Computed values

Compound; System; Theory; Remark; (+1/0) charge transition level above the VBM of In₀.₅Ga₀.₅As [eV]
an As vacancy with added Cl near the interface of Al2O3 on cation-terminated In0.5Ga0.5As(001); 2.0 Å into the In0.5Ga0.5As from interface 1, the upper cation-terminated (001) face of In0.5Ga0.5As against Al2O3; TASK; "one site in one model; a metastable level in HSE06; the same calculation in HSE06 missed its lab check"; 0.07